Simulation summary

r²SCAN run on monoclinic OsNaO2F2 [P2_1/c] finished: average Bader charge of Na = 0.91 e, average Bader charge of Os = 2.48 e, average Bader charge of O = -0.97 e, average Bader charge of F = -0.73 e
r²SCAN+rVV10 run on CsAg2TcCl8 [P-1] finished: formation energy relative to the convex hull = 53 meV/atom, cohesive energy = 3.13 eV per atom, calculated density = 3.76 g cm⁻³
r²SCAN shifted to the HSE06 gap run on FePa2S6 [P21/c] finished: n (E ∥ b, λ = 589 nm) = 3.55, refractive index nearly perpendicular to (100) at a wavelength of 589 nm = 3.50, n (λ = 589 nm, E at 6° to c) = 4.01
r²SCAN shifted to the HSE06 gap run on triclinic ZnNaHP2O7 [P-1] finished: refractive index at 589 nm in a direction 40° from the a axis = 1.61, n (λ = 589 nm, E at 9° to c) = 1.61, refractive index n at 44° from [010] (λ = 589 nm) = 1.65